Simulation summary

Formula	Space group	Case	Theory	Result
NiSi$_{2}$	No. 225	-	LDA	bulk modulus K 165 GPa
Ca$_{2}$VN$_{3}$	No. 15	at 6 GPa	B3LYP	theoretical lowest direct bandgap 3.350 eV